Simulation summary

According to r2SCAN, the (11-20) face of trigonal BaCaCu2Si2 in #164 (8.2 Å film) has a vacuum work function of 3.37 eV.

According to PBEsol, the (010) surface of Hf2Ti3Ge4 in P21/c (6.8 Å film) has a vacuum work function of 3.49 eV.

At the rVV10 level, the (100) face of monoclinic BaAu4As2 in #12 (12.0 Å film) shows a vacuum work function of 4.14 eV.

At the r2SCAN level, the (11-20) face of C40 tantalum disilicide in #181 (5.6 Å film) shows a vacuum work function of 4.17 eV. In experiments on TaSi2 (P6222), the work function is 4.71 eV (298 K).

At the PBEsol level, the (11-20) face of hexagonal V2IrC in #194 (4.2 Å film) shows a vacuum work function of 4.49 eV.

At the vdW-DF2 level, the (001) face of monoclinic Sr4RhPt in #15 (11.1 Å film) shows a vacuum work function of 3.01 eV.

According to r2SCAN, the (010) face of monoclinic Zr3Ti2TaN6 in #12 (14.0 Å film) has a vacuum work function of 2.81 eV.

According to LDA, the (100) face of orthorhombic Co3Ni in #59 (11.9 Å film) has a vacuum work function of 5.39 eV.

At the PBEsol level, Pb_Sb (3-fold site) in a sheet of Sc2Sb2Se3Te3 (25% Pb) (remark: doubtful) shows a vacuum work function of 4.97 eV.

According to AM05, the (110) surface of ScCu2Al in Fm-3m (4.3 Å film) has a vacuum work function of 3.19 eV.

According to TM, the (11-20) surface of CaYSeS in R3m (9.9 Å film) has a vacuum work function of 2.51 eV.

At the HSE06 level, an atomically thin sheet of V3S2 shows a vacuum work function of 4.24 eV.

At the vdW-DF-C09 level, the (010) face of orthorhombic Fe2Pt3Al in #65 (17.5 Å film) shows a vacuum work function of 4.79 eV.

According to PBEsol, the (010) face of orthorhombic NbCo in #62 (7.9 Å film) has a vacuum work function of 4.58 eV.

At the BEEF-vdW level, a (11-20) surface slab of LiYbPb (about 10 Å thick, with Au for the outermost Li) shows a vacuum work function of 4.11 eV.

At the PBEsol+D3 level, the (001) face of tetragonal Au2Ag in #139 (18.4 Å film) shows a vacuum work function of 4.96 eV.

At the v2-sregTM level, the (11-20) face of hexagonal Hf4GePN2 in #187 (6.6 Å film) shows a vacuum work function of 3.84 eV.

According to r²SCAN+SOC, the (010) face of orthorhombic NbWMo4 in #35 (4.5 Å film) has a vacuum work function of 4.52 eV.

According to PBEsol, the (100) face of triclinic Mg4In5Ga in #2 (10.2 Å film) has a vacuum work function of 3.79 eV.

According to r2SCAN, the (010) face of orthorhombic Ti2Ta2Zn in #69 (4.3 Å film) has a vacuum work function of 4.26 eV.

According to r2SCAN, the (110) face of inverse Heusler Fe2CoSi in #216 (5.9 Å film) has a vacuum work function of 4.80 eV.

At the r2SCAN level, the (11-20) face of trigonal Rh3NiGa2 in #164 (4.2 Å film) shows a vacuum work function of 4.84 eV.

According to HSEsol, the (010) face of orthorhombic AgCuNiSn in #40 (13.4 Å film) has a vacuum work function of 4.50 eV.

At the PBEsol level, the (110) face of orthorhombic Mg2Y3Au2AgIn in #38 (5.8 Å film) shows a vacuum work function of 3.35 eV.

At the r²SCAN+rVV10 level, the (100) face of tetragonal Nb2Mo in #139 (8.0 Å film) shows a vacuum work function of 3.84 eV.

According to HSE06, the (010) face of orthorhombic CaPtGa2 in #63 (15.1 Å film) has a vacuum work function of 2.79 eV.

According to PBEsol, the (001) face of orthorhombic Sc6Ru5Ge in #71 (6.7 Å film) has a vacuum work function of 4.19 eV.

At the HISS+SOC level, the (010) face of orthorhombic Ba2ZnAl2 in #71 (6.8 Å film) shows a vacuum work function of 2.60 eV.

At the HSE06 level, the (110) face of cubic MnFeNiGa in #216 (8.0 Å film) (remark: doubtful) shows a vacuum work function of 4.47 eV.

According to PBEsol, the (11-20) face of trigonal TaVN in #156 (7.5 Å film) has a vacuum work function of 3.71 eV.

According to r2SCAN, the (110) surface of Zr2Ni2GaSb in I-42d (6.3 Å film) (remark: doubtful) has a vacuum work function of 3.90 eV.

At the rMS-RPBEl level, the (11-20) face of rhombohedral AgCu in #166 (4.1 Å film) shows a vacuum work function of 4.11 eV.